DFT results

Q: What does PET-OMat-S (machine-learned potential) give for V2Fe3Al in P4/mmm?
A: The elastic stiffness constant C44 is 98.54 GPa, the Voigt-Reuss-Hill Poisson ratio ν_VRH is 0.287, the v_L (polycrystal) is 6.653 km s⁻¹, the transverse acoustic velocity v_T in polycrystalline form is 3.635 km s⁻¹ and the θ_D^el is 530.5 K.

Task: estimate the MACE-MPA-0 (machine-learned potential) result for SrMgO2 in P3121.
Answer: elastic stiffness constant C44 36.02 GPa, Voigt-Reuss-Hill Poisson ratio ν_VRH 0.304, v_L (polycrystal) 5.918 km s⁻¹, transverse acoustic velocity v_T in polycrystalline form 3.139 km s⁻¹ and θ_D^el 416.8 K

Q: What does SevenNet-0 (machine-learned potential) give for Al₄BAs₅ in R3m, no. 160?
A: The elastic stiffness constant C44 is 29.44 GPa, the Voigt-Reuss-Hill Poisson ratio ν_VRH is 0.298, the empirical-model Hv is 4.859 GPa, the v_L (polycrystal) is 5.418 km s⁻¹, the transverse acoustic velocity v_T in polycrystalline form is 2.906 km s⁻¹ and the θ_D^el is 347.4 K.

Task: estimate the PET-OMAD-S (machine-learned potential) result for TaS in P-6m2.
Answer: elastic stiffness constant C44 128.2 GPa, Voigt-Reuss-Hill Poisson ratio ν_VRH 0.332, v_L (polycrystal) 5.007 km s⁻¹, transverse acoustic velocity v_T in polycrystalline form 2.511 km s⁻¹ and θ_D^el 339.9 K

Task: estimate the vdW-DF2 result for Mo₂HfO₈ in P3̄m1, no. 164 (remark: doubtful: the cell is unstable against strain in DFT).
Answer: elastic stiffness constant C44 13.83 GPa and Voigt-Reuss-Hill Poisson ratio ν_VRH 0.274

Q: What does rigid-ion Morse (force field) give for Li2BaSnO4 in I-42m?
A: The elastic stiffness constant C44 is 10.20 GPa, the Voigt-Reuss-Hill Poisson ratio ν_VRH is 0.362, the v_L (polycrystal) is 4.424 km s⁻¹, the transverse acoustic velocity v_T in polycrystalline form is 2.059 km s⁻¹ and the θ_D^el is 287.1 K.

Task: estimate the DFT-PBEsol result for In2B4As3Bi3 in P3m1.
Answer: elastic stiffness constant C44 33.13 GPa, Voigt-Reuss-Hill Poisson ratio ν_VRH 0.262, v_L (polycrystal) 4.162 km s⁻¹, transverse acoustic velocity v_T in polycrystalline form 2.363 km s⁻¹ and θ_D^el 280.7 K

Q: What does PET-OMat-S (machine-learned potential) give for InSc₂S in R3̄m, no. 166?
A: The elastic stiffness constant C44 is 46.68 GPa, the Voigt-Reuss-Hill Poisson ratio ν_VRH is 0.288, the v_L (polycrystal) is 5.075 km s⁻¹, the transverse acoustic velocity v_T in polycrystalline form is 2.769 km s⁻¹ and the θ_D^el is 332.6 K.

Q: What does SevenNet-l3i5 (machine-learned potential) give for BiCsF₄ in P4/mmm, no. 123?
A: The elastic stiffness constant C44 is 16.05 GPa, the Voigt-Reuss-Hill Poisson ratio ν_VRH is 0.297, the v_L (polycrystal) is 3.809 km s⁻¹, the transverse acoustic velocity v_T in polycrystalline form is 2.048 km s⁻¹ and the θ_D^el is 254.1 K.

Task: estimate the DFT-PBEsol result for Ag2HgO4 in I41/a.
Answer: elastic stiffness constant C44 37.61 GPa, Voigt-Reuss-Hill Poisson ratio ν_VRH 0.365, v_L (polycrystal) 4.108 km s⁻¹, transverse acoustic velocity v_T in polycrystalline form 1.891 km s⁻¹ and θ_D^el 272.1 K

Q: What does PET-OMAD-S (machine-learned potential) give for SnPd₂La₂As in P6̄m2, no. 187?
A: The elastic stiffness constant C44 is 27.15 GPa, the Voigt-Reuss-Hill Poisson ratio ν_VRH is 0.390, the v_L (polycrystal) is 3.612 km s⁻¹, the transverse acoustic velocity v_T in polycrystalline form is 1.532 km s⁻¹ and the θ_D^el is 180.4 K.

Q: What does DFT-PBEsol give for SnTl₂ZnAs₄ in I4̄2m, no. 121?
A: The elastic stiffness constant C44 is 33.95 GPa, the Voigt-Reuss-Hill Poisson ratio ν_VRH is 0.296, the v_L (polycrystal) is 3.577 km s⁻¹, the transverse acoustic velocity v_T in polycrystalline form is 1.926 km s⁻¹ and the θ_D^el is 212.0 K.